Calculations on Ta₂NbMoS₈ (Pmm2, #25) with r2SCAN+rVV10 yield a shear modulus of 31.1 GPa, an E of 78.4 GPa, a transverse contraction ratio of 0.26, a mass per unit volume of 5.77 g/cm³, a bulk modulus of elasticity of 40.1 GPa and a universal elastic anisotropy (AU) of 8.0. With r2SCAN+rVV10, we obtain for Y8As3TeSe4 (R-3m) a n(Y 4d) per atom summed over filled states of 2.1, a n(As 4s) per atom summed over filled states of 1.5, a centre of gravity of the occupied As 4s states with respect to the Fermi energy of -11.51 eV, a n(As 4p) per atom summed over filled states of 3.9, a centre of gravity of the occupied As 4p states with respect to the Fermi energy of -3.38 eV and a n(Te 5s) per atom summed over filled states of 1.6.